Computed values

PET-OMAD-S (machine-learned potential) gives CuPd5P2As2 in Fmm2 a Voigt–Reuss–Hill shear modulus of 20.56 GPa, an isotropic Young's modulus in the Voigt–Reuss–Hill (VRH) scheme of 58.43 GPa, a highest phonon frequency at q = 0 for the cell used in the calculation of 385.6 cm^-1 and an enthalpy of mixing ΔH_mix from the Pmm2 end members Cu3PAs and Pd3PAs of 4.173 meV atom⁻¹.
PET-OMAD-S (machine-learned potential) predicts that Ag2InN2I in I-4m2 has a Voigt–Reuss–Hill shear modulus of 24.54 GPa, an isotropic Young's modulus in the Voigt–Reuss–Hill (VRH) scheme of 68.11 GPa, a C11 of 165.6 GPa, a C12 of 116.8 GPa, a C13 of 61.69 GPa and a C33 of 127.5 GPa.
MACE-MPA-0 (machine-learned potential) predicts that Ba4HfZrPb2O12 in I4/mmm has a Voigt–Reuss–Hill shear modulus of 67.95 GPa, an isotropic Young's modulus in the Voigt–Reuss–Hill (VRH) scheme of 172.1 GPa and a highest phonon frequency at q = 0 for the cell used in the calculation of 701.0 cm^-1.
PBE predicts that the scandium aluminum nitride Sc3AlN4 in Pmmm has a Voigt–Reuss–Hill shear modulus of 152.1 GPa and an isotropic Young's modulus in the Voigt–Reuss–Hill (VRH) scheme of 366.1 GPa.
SevenNet-0 (machine-learned potential) predicts that YScTa2O8 in P2 has a Voigt–Reuss–Hill shear modulus of 53.85 GPa, an isotropic Young's modulus in the Voigt–Reuss–Hill (VRH) scheme of 143.7 GPa, a highest phonon frequency at q = 0 for the cell used in the calculation of 784.7 cm^-1, an enthalpy of mixing ΔH_mix from the P2/c end members YTaO4 and ScTaO4 of 12.40 meV atom⁻¹, a ν_VRH of 0.334 and a longitudinal wave velocity of the polycrystalline aggregate of 5.621 km/s.
MACE-MPA-0 (machine-learned potential) gives CsRbAl2As2O7 in Imm2 a Voigt–Reuss–Hill shear modulus of 19.57 GPa, an isotropic Young's modulus in the Voigt–Reuss–Hill (VRH) scheme of 51.10 GPa, a highest phonon frequency at q = 0 for the cell used in the calculation of 864.8 cm^-1, an enthalpy of mixing ΔH_mix from the Imm2 end members Cs2Al2As2O7 and Rb2Al2As2O7 of -0.797 meV atom⁻¹, a ν_VRH of 0.305 and a longitudinal wave velocity of the polycrystalline aggregate of 4.411 km/s.
MACE-MPA-0 (machine-learned potential) gives GePb3C3Sn in Pmm2 a Voigt–Reuss–Hill shear modulus of 34.62 GPa, an isotropic Young's modulus in the Voigt–Reuss–Hill (VRH) scheme of 90.65 GPa, a highest phonon frequency at q = 0 for the cell used in the calculation of 468.9 cm^-1, a ν_VRH of 0.309, a longitudinal wave velocity of the polycrystalline aggregate of 3.837 km/s and a S-wave velocity of the polycrystalline material of 2.017 km/s.
MACE-MPA-0 (machine-learned potential) gives Li2TaSbO6 in R-3 a Voigt–Reuss–Hill shear modulus of 95.68 GPa, an isotropic Young's modulus in the Voigt–Reuss–Hill (VRH) scheme of 232.6 GPa, a C11 of 255.3 GPa, a C12 of 56.55 GPa, a C13 of 89.39 GPa and a C33 of 247.3 GPa.
PBEsol predicts that bct silicon in I4/mmm has a Voigt–Reuss–Hill shear modulus of 46.78 GPa, an isotropic Young's modulus in the Voigt–Reuss–Hill (VRH) scheme of 118.2 GPa, a C11 of 140.1 GPa, a C12 of 56.67 GPa, a C13 of 42.66 GPa and a C33 of 184.9 GPa. In the lab, Si (Fd-3m) shows a shear modulus of 66.2 GPa and a Young's modulus of 169 GPa (along cantilever length).
MACE-MPA-0 (machine-learned potential) predicts that Hf4TaVNb2N8 in Fmm2 has a Voigt–Reuss–Hill shear modulus of 150.8 GPa, an isotropic Young's modulus in the Voigt–Reuss–Hill (VRH) scheme of 383.6 GPa, a highest phonon frequency at q = 0 for the cell used in the calculation of 605.8 cm^-1, an enthalpy of mixing ΔH_mix from the Pmm2 end members Hf2TaNbN4 and Hf2VNbN4 of -0.457 meV atom⁻¹, a ν_VRH of 0.272 and a longitudinal wave velocity of the polycrystalline aggregate of 6.413 km/s.
PET-MAD-S 1.6 (machine-learned potential) gives In4AsP2N in P-42m a Voigt–Reuss–Hill shear modulus of 29.33 GPa, an isotropic Young's modulus in the Voigt–Reuss–Hill (VRH) scheme of 77.87 GPa, a highest phonon frequency at q = 0 for the cell used in the calculation of 427.9 cm^-1, an enthalpy of mixing ΔH_mix from the P-43m end members In4AsP3 and In4AsN3 of 49.09 meV atom⁻¹, a ν_VRH of 0.328 and a Vickers hardness H_V from an empirical formula of 4.429 GPa.
MACE-MPA-0 (machine-learned potential) predicts that SnSi2Ge3 in P3m1 has a Voigt–Reuss–Hill shear modulus of 29.99 GPa, an isotropic Young's modulus in the Voigt–Reuss–Hill (VRH) scheme of 78.04 GPa, a C11 of 107.3 GPa, a C12 of 44.19 GPa, a C13 of 42.29 GPa and a C33 of 117.4 GPa.
MACE-MPA-0 (machine-learned potential) predicts that Ga2Al2SiO8 in C2/m has a Voigt–Reuss–Hill shear modulus of 97.37 GPa, an isotropic Young's modulus in the Voigt–Reuss–Hill (VRH) scheme of 245.9 GPa, a ν_VRH of 0.263, a longitudinal wave velocity of the polycrystalline aggregate of 8.313 km/s, a S-wave velocity of the polycrystalline material of 4.716 km/s and a θ_D from elastic constants of 719.9 K.
MACE-MPA-0+D3(BJ) (machine-learned potential) predicts that the indium gallium selenide In3GaSe4 in Cm has a Voigt–Reuss–Hill shear modulus of 15.58 GPa, an isotropic Young's modulus in the Voigt–Reuss–Hill (VRH) scheme of 39.46 GPa and a ν_VRH of 0.266.
MACE-MPA-0 (machine-learned potential) gives Ta2NbCN2 in Amm2 a Voigt–Reuss–Hill shear modulus of 92.66 GPa, an isotropic Young's modulus in the Voigt–Reuss–Hill (VRH) scheme of 250.7 GPa, a ν_VRH of 0.353, a longitudinal wave velocity of the polycrystalline aggregate of 5.868 km/s, a S-wave velocity of the polycrystalline material of 2.798 km/s and a θ_D from elastic constants of 414.2 K.
MACE-MPA-0 (machine-learned potential) gives Au2Cu2In3Sn intermetallic in P3m1 a Voigt–Reuss–Hill shear modulus of 17.02 GPa, an isotropic Young's modulus in the Voigt–Reuss–Hill (VRH) scheme of 47.06 GPa and a highest phonon frequency at q = 0 for the cell used in the calculation of 184.3 cm^-1.
PET-OMAD-S (machine-learned potential) gives Mo3InTe3 in P63/m a Voigt–Reuss–Hill shear modulus of 23.17 GPa, an isotropic Young's modulus in the Voigt–Reuss–Hill (VRH) scheme of 57.49 GPa, a C11 of 45.87 GPa, a C12 of 19.51 GPa, a C13 of 18.68 GPa and a C33 of 175.2 GPa.
MACE-MPA-0 (machine-learned potential) predicts that MoCrSiGe in P21 has a Voigt–Reuss–Hill shear modulus of 92.02 GPa and an isotropic Young's modulus in the Voigt–Reuss–Hill (VRH) scheme of 235.1 GPa.
PET-OMat-S (machine-learned potential) predicts that Sb4SeTe5 in C2/m (remark: doubtful: it relaxed to a cell whose proportions differ from the given one's by over 8%) has a Voigt–Reuss–Hill shear modulus of 11.47 GPa, an isotropic Young's modulus in the Voigt–Reuss–Hill (VRH) scheme of 28.05 GPa, a ν_VRH of 0.223, a longitudinal wave velocity of the polycrystalline aggregate of 2.375 km/s, a S-wave velocity of the polycrystalline material of 1.418 km/s and a θ_D from elastic constants of 142.8 K.
SevenNet-l3i5+D3(BJ) (machine-learned potential) predicts that Mg2Zn6S6SeTe in Cm has a Voigt–Reuss–Hill shear modulus of 20.60 GPa, an isotropic Young's modulus in the Voigt–Reuss–Hill (VRH) scheme of 55.87 GPa, a highest phonon frequency at q = 0 for the cell used in the calculation of 399.0 cm^-1, an enthalpy of mixing ΔH_mix from the Cm end members Zn8S6SeTe and Mg8S6SeTe of 31.56 meV atom⁻¹, a ν_VRH of 0.356 and a longitudinal wave velocity of the polycrystalline aggregate of 4.786 km/s.
rVV10 gives PtOSe in P3m1 a Voigt–Reuss–Hill shear modulus of 43.11 GPa, an isotropic Young's modulus in the Voigt–Reuss–Hill (VRH) scheme of 110.9 GPa, a C11 of 211.6 GPa, a C12 of 74.34 GPa, a C13 of 51.70 GPa and a C33 of 85.86 GPa.
MACE-MPA-0 (machine-learned potential) predicts that Sn3CSi12 in P3m1 has a Voigt–Reuss–Hill shear modulus of 33.71 GPa, an isotropic Young's modulus in the Voigt–Reuss–Hill (VRH) scheme of 86.77 GPa, a C11 of 114.1 GPa, a C12 of 52.51 GPa, a C13 of 34.52 GPa and a C33 of 140.0 GPa.
PET-OMat-S (machine-learned potential) gives the tungsten titanium oxide WTiO4 in Imm2 a Voigt–Reuss–Hill shear modulus of 24.21 GPa, an isotropic Young's modulus in the Voigt–Reuss–Hill (VRH) scheme of 67.81 GPa, a ν_VRH of 0.401, a longitudinal wave velocity of the polycrystalline aggregate of 5.806 km/s, a S-wave velocity of the polycrystalline material of 2.365 km/s and a θ_D from elastic constants of 299.2 K.
PET-OMAD-S (machine-learned potential) gives Pb4TeS3 in Pm-3m a Voigt–Reuss–Hill shear modulus of 23.81 GPa, an isotropic Young's modulus in the Voigt–Reuss–Hill (VRH) scheme of 61.71 GPa, a ν_VRH of 0.296, a longitudinal wave velocity of the polycrystalline aggregate of 3.247 km/s, a S-wave velocity of the polycrystalline material of 1.748 km/s and a θ_D from elastic constants of 191.2 K.
PET-OMAD-S (machine-learned potential) gives Mg2Cd4SSe5 in P3m1 a Voigt–Reuss–Hill shear modulus of 13.59 GPa, an isotropic Young's modulus in the Voigt–Reuss–Hill (VRH) scheme of 37.39 GPa, a C11 of 69.28 GPa, a C12 of 43.94 GPa, a C13 of 36.79 GPa and a C33 of 77.04 GPa.
PET-OMAD-S+D3(BJ) (machine-learned potential) predicts that SnPtS3Se in Pm has a Voigt–Reuss–Hill shear modulus of 32.41 GPa, an isotropic Young's modulus in the Voigt–Reuss–Hill (VRH) scheme of 82.39 GPa and a ν_VRH of 0.271.
PET-OMat-S (machine-learned potential) gives FeCo2Pd2 intermetallic in C2/m a Voigt–Reuss–Hill shear modulus of 56.89 GPa, an isotropic Young's modulus in the Voigt–Reuss–Hill (VRH) scheme of 152.9 GPa, a ν_VRH of 0.344, a longitudinal wave velocity of the polycrystalline aggregate of 4.933 km/s, a S-wave velocity of the polycrystalline material of 2.405 km/s and a θ_D from elastic constants of 341.6 K.
PET-OMat-S (machine-learned potential) predicts that Zn2In2Se3S in P4/mmm has a Voigt–Reuss–Hill shear modulus of 27.74 GPa, an isotropic Young's modulus in the Voigt–Reuss–Hill (VRH) scheme of 72.19 GPa, a highest phonon frequency at q = 0 for the cell used in the calculation of 202.7 cm^-1, a ν_VRH of 0.301, a longitudinal wave velocity of the polycrystalline aggregate of 4.046 km/s and a S-wave velocity of the polycrystalline material of 2.158 km/s.
MACE-MPA-0+D3(BJ) (machine-learned potential) gives Al2PAs in Cm a Voigt–Reuss–Hill shear modulus of 39.53 GPa, an isotropic Young's modulus in the Voigt–Reuss–Hill (VRH) scheme of 104.3 GPa, a ν_VRH of 0.320 and a Vickers hardness H_V from an empirical formula of 5.969 GPa.
MACE-MPA-0+D3(BJ) (machine-learned potential) predicts that Ga4N3Cl3 in Cm has a Voigt–Reuss–Hill shear modulus of 17.16 GPa, an isotropic Young's modulus in the Voigt–Reuss–Hill (VRH) scheme of 44.32 GPa and a ν_VRH of 0.291.
PBE+D3(BJ) predicts that the cadmium mercury iodide CdHgI4 in P-4m2 has a Voigt–Reuss–Hill shear modulus of 5.54 GPa, an isotropic Young's modulus in the Voigt–Reuss–Hill (VRH) scheme of 14.69 GPa, a C11 of 30.02 GPa and a C12 of 4.64 GPa.
PET-OMAD-S (machine-learned potential) predicts that PbSnSTe in R3m (remark: doubtful: the cell is unstable against strain in DFT) has a Voigt–Reuss–Hill shear modulus of 22.69 GPa, an isotropic Young's modulus in the Voigt–Reuss–Hill (VRH) scheme of 58.51 GPa, a C11 of 75.62 GPa, a C12 of 26.83 GPa, a C13 of 38.12 GPa and a C33 of 59.39 GPa.